{"compound": "Pt2Al3", "space_group": "P-3m1", "system": "Ti substituting for Pt, 1 in 18", "method": "PBEsol+DMFT", "largest lasting moment of a d shell in the paramagnet [μB]": 0.576, "largest instantaneous moment of a d shell [μB]": 1.762}
{"compound": "CdLi2Sb", "space_group": "Fm-3m", "system": "(110) surface plane, 4.7-Å-thick slab", "method": "r²SCAN", "density of states within about 0.2 eV of the Fermi level [states/eV per atom]": 0.378}